First-principles data

* CaRh<sub>2</sub>In in Fm-3m: r2SCAN average atomic basin volume of calcium from Bader analysis 11.3 Å3, average atomic basin volume of rhodium from Bader analysis 20.9 Å3, average atomic basin volume of indium from Bader analysis 17.4 Å3
* Ca<sub>2</sub>CoF<sub>6</sub> in P2<sub>1</sub>/c: r2SCAN+U average atomic basin volume of calcium from Bader analysis 11.8 Å3, average atomic basin volume of cobalt from Bader analysis 8.9 Å3, average atomic basin volume of fluorine from Bader analysis 15.1 Å3
* Na<sub>2</sub>ZrOsO<sub>6</sub> in Fm-3m: r2SCAN average atomic basin volume of sodium from Bader analysis 9.0 Å3, average atomic basin volume of zirconium from Bader analysis 9.9 Å3, average atomic basin volume of osmium from Bader analysis 9.7 Å3, average atomic basin volume of oxygen from Bader analysis 14.4 Å3
* Ti<sub>3</sub>CoAl<sub>3</sub>Si<sub>2</sub> in P-62m: r2SCAN average atomic basin volume of titanium from Bader analysis 10.9 Å3, average atomic basin volume of cobalt from Bader analysis 25.4 Å3, average atomic basin volume of aluminum from Bader analysis 7.5 Å3, average atomic basin volume of silicon from Bader analysis 25.2 Å3
* YCBr in C2/m: r2SCAN+rVV10 average atomic basin volume of yttrium from Bader analysis 14.4 Å3, average atomic basin volume of carbon from Bader analysis 14.5 Å3, average atomic basin volume of bromine from Bader analysis 35.5 Å3
* CaY<sub>2</sub>SnO<sub>6</sub> in R-3: r2SCAN average atomic basin volume of calcium from Bader analysis 11.6 Å3, average atomic basin volume of yttrium from Bader analysis 13.6 Å3, average atomic basin volume of tin from Bader analysis 9.9 Å3, average atomic basin volume of oxygen from Bader analysis 15.3 Å3
* SrYIn in P4/nmm: r2SCAN average atomic basin volume of strontium from Bader analysis 25.8 Å3, average atomic basin volume of yttrium from Bader analysis 21.4 Å3, average atomic basin volume of indium from Bader analysis 61.1 Å3
* Sc<sub>2</sub>Pd<sub>4</sub>InSn in R-3m: r2SCAN average atomic basin volume of scandium from Bader analysis 10.5 Å3, average atomic basin volume of palladium from Bader analysis 20.4 Å3, average atomic basin volume of indium from Bader analysis 17.8 Å3, average atomic basin volume of tin from Bader analysis 19.3 Å3
* 1T'-molybdenum(IV) telluride: r2SCAN+rVV10 average atomic basin volume of molybdenum from Bader analysis 15.4 Å3, average atomic basin volume of tellurium from Bader analysis 31.4 Å3
* Sn<sub>7</sub>Cl<sub>2</sub>F<sub>12</sub> in P-6: r2SCAN average atomic basin volume of tin from Bader analysis 20.3 Å3, average atomic basin volume of chlorine from Bader analysis 28.7 Å3, average atomic basin volume of fluorine from Bader analysis 14.0 Å3
* AgO3Se in #11: r2SCAN+rVV10 average atomic basin volume of silver from Bader analysis 17.8 Å3, average atomic basin volume of selenium from Bader analysis 12.4 Å3, average atomic basin volume of oxygen from Bader analysis 13.4 Å3
* NaY(CO3)2 in C2/c: r2SCAN average atomic basin volume of sodium from Bader analysis 9.4 Å3, average atomic basin volume of yttrium from Bader analysis 12.0 Å3, average atomic basin volume of carbon from Bader analysis 3.2 Å3, average atomic basin volume of oxygen from Bader analysis 15.7 Å3
* BaCr<sub>4</sub>Sb<sub>2</sub>O<sub>12</sub> in I4/m: r2SCAN+U average atomic basin volume of barium from Bader analysis 26.0 Å3, average atomic basin volume of chromium from Bader analysis 7.7 Å3, average atomic basin volume of antimony from Bader analysis 9.0 Å3, average atomic basin volume of oxygen from Bader analysis 12.9 Å3
* SrZn<sub>2</sub>GaSi in I4mm: r2SCAN average atomic basin volume of strontium from Bader analysis 18.4 Å3, average atomic basin volume of zinc from Bader analysis 17.2 Å3, average atomic basin volume of gallium from Bader analysis 21.1 Å3, average atomic basin volume of silicon from Bader analysis 23.4 Å3
* Ba5Sn2P6 in Pbam: r2SCAN+rVV10 average atomic basin volume of barium from Bader analysis 27.7 Å3, average atomic basin volume of tin from Bader analysis 23.0 Å3, average atomic basin volume of phosphorus from Bader analysis 35.1 Å3
* Ag<sub>3</sub>In in P6<sub>3</sub>/mmc: r2SCAN average atomic basin volume of silver from Bader analysis 18.3 Å3, average atomic basin volume of indium from Bader analysis 18.6 Å3
* Ni<sub>4</sub>AlAs<sub>3</sub> in P-6m2: r2SCAN average atomic basin volume of nickel from Bader analysis 13.1 Å3, average atomic basin volume of aluminum from Bader analysis 6.8 Å3, average atomic basin volume of arsenic from Bader analysis 17.5 Å3
* TlV<sub>2</sub>Cl<sub>6</sub> in C2/m: r2SCAN+U+rVV10 average atomic basin volume of thallium from Bader analysis 32.5 Å3, average atomic basin volume of vanadium from Bader analysis 10.2 Å3, average atomic basin volume of chlorine from Bader analysis 29.9 Å3
* FrCuPuTe3 in Cmcm: r2SCAN+rVV10 average atomic basin volume of francium from Bader analysis 43.2 Å3, average atomic basin volume of copper from Bader analysis 16.5 Å3, average atomic basin volume of plutonium from Bader analysis 21.6 Å3, average atomic basin volume of tellurium from Bader analysis 43.9 Å3
* Li3CuAt4 in I-42m: r2SCAN+rVV10 average atomic basin volume of lithium from Bader analysis 4.2 Å3, average atomic basin volume of copper from Bader analysis 18.4 Å3, average atomic basin volume of astatine from Bader analysis 59.6 Å3
* GdNi<sub>9</sub>In<sub>2</sub> in P4/mbm: r2SCAN average atomic basin volume of gadolinium from Bader analysis 16.4 Å3, average atomic basin volume of nickel from Bader analysis 12.5 Å3, average atomic basin volume of indium from Bader analysis 16.2 Å3
* NaIn<sub>5</sub>Se<sub>8</sub> in P-42m: r2SCAN+rVV10 average atomic basin volume of sodium from Bader analysis 10.5 Å3, average atomic basin volume of indium from Bader analysis 21.2 Å3, average atomic basin volume of selenium from Bader analysis 37.7 Å3
* Ba<sub>3</sub>Bi<sub>6</sub>GeSe<sub>13</sub> in P2<sub>1</sub>/m: r2SCAN+rVV10 average atomic basin volume of barium from Bader analysis 26.9 Å3, average atomic basin volume of bismuth from Bader analysis 24.4 Å3, average atomic basin volume of germanium from Bader analysis 19.1 Å3, average atomic basin volume of selenium from Bader analysis 33.0 Å3
* La<sub>5</sub>RhTe<sub>4</sub> in I4/mmm: r2SCAN+rVV10 average atomic basin volume of lanthanum from Bader analysis 24.5 Å3, average atomic basin volume of rhodium from Bader analysis 35.1 Å3, average atomic basin volume of tellurium from Bader analysis 41.9 Å3
* BiSb2Se4 in Cmcm: r2SCAN+rVV10 average atomic basin volume of bismuth from Bader analysis 27.0 Å3, average atomic basin volume of antimony from Bader analysis 22.7 Å3, average atomic basin volume of selenium from Bader analysis 29.7 Å3
* EuMoO<sub>4</sub>F in P2<sub>1</sub>/c: r2SCAN average atomic basin volume of europium from Bader analysis 14.5 Å3, average atomic basin volume of molybdenum from Bader analysis 10.3 Å3, average atomic basin volume of oxygen from Bader analysis 15.6 Å3, average atomic basin volume of fluorine from Bader analysis 14.4 Å3
* Au<sub>5</sub>Ga<sub>2</sub>Sb<sub>2</sub> in P-1: r2SCAN average atomic basin volume of gold from Bader analysis 22.2 Å3, average atomic basin volume of gallium from Bader analysis 14.4 Å3, average atomic basin volume of antimony from Bader analysis 22.6 Å3
* Cs<sub>3</sub>In<sub>2</sub>Cl<sub>9</sub> in R-3c: r2SCAN+rVV10 average atomic basin volume of cesium from Bader analysis 36.4 Å3, average atomic basin volume of indium from Bader analysis 13.8 Å3, average atomic basin volume of chlorine from Bader analysis 30.9 Å3
* Ag<sub>2</sub>Zn<sub>8</sub>Al in C2/m: r2SCAN average atomic basin volume of silver from Bader analysis 17.7 Å3, average atomic basin volume of zinc from Bader analysis 14.6 Å3, average atomic basin volume of aluminum from Bader analysis 12.1 Å3
* La<sub>3</sub>As<sub>2</sub>Se in P-3m1: r2SCAN+rVV10 average atomic basin volume of lanthanum from Bader analysis 23.2 Å3, average atomic basin volume of arsenic from Bader analysis 35.1 Å3, average atomic basin volume of selenium from Bader analysis 34.4 Å3
* ordered Hf<sub>0.5</sub>Zr<sub>0.5</sub>CuGa in P-6m2: r2SCAN average atomic basin volume of hafnium from Bader analysis 14.1 Å3, average atomic basin volume of zirconium from Bader analysis 15.2 Å3, average atomic basin volume of copper from Bader analysis 16.2 Å3, average atomic basin volume of gallium from Bader analysis 18.1 Å3
* LaHP<sub>2</sub>O<sub>7</sub>·3H<sub>2</sub>O in Aea2: r2SCAN+rVV10 average atomic basin volume of lanthanum from Bader analysis 17.4 Å3, average atomic basin volume of hydrogen from Bader analysis 1.9 Å3, average atomic basin volume of phosphorus from Bader analysis 2.8 Å3, average atomic basin volume of oxygen from Bader analysis 16.5 Å3